Simulation summary

orthorhombic TaV3Co2 in Fmm2 by MACE-MPA-0 (machine-learned potential) → bulk modulus 166 GPa
tetragonal Y4AgZn in P4/mmm, (110)-oriented surface, 10.0 Å thick film by rev-vdW-DF2 → work function 3.32 eV
orthorhombic K2Ag2GeS4 in Fddd, (001)-oriented surface, 15.5 Å thick film by DFT (LDA) (remark: doubtful: it includes the strain energy of another functional's geometry) → surface energy 0.30 J/m²
tetragonal Y2RuAgC in P4/mmm, Ta_Y center, 1-in-12 replacement by PET-MAD-S 1.6 (machine-learned potential) → substitution energy 2.05 eV